| compound | system | method | mean bond length from Ti to hydroxide [Å] | mean bond length from Ti to water [Å] | mean number of hydrogen bonds donated to the outer waters | mean number of hydrogen bonds accepted from the outer waters |
|---|---|---|---|---|---|---|
| aqueous [Ti(OH)(H2O)5]³⁺ | octahedral, singlet | B3LYP-D4/C-PCM with 12 explicit outer waters | 1.729 | 2.034 | 10.5 | 0.5 |